[HSE06] Zr-Nb-Ag compound Zr₂NbAg, (110) slab, about 7 Å thick, with Au for the outermost Ag: DOS within ~0.2 eV of EF = 1.046 states/eV per atom
[PBEsol] tetragonal Ag-Ga compound Ag₅Ga₄(100) surface (space group I4/mmm), 9.9 Å film (remark: doubtful): DOS within ~0.2 eV of EF = 0.289 states/eV per atom